compound  symmetry  functional  remark  ω_max(Γ) [cm-1]
ZnSiN2  R3m  PET-MAD-S 1.6 (machine-learned potential)  without LO-TO splitting  1013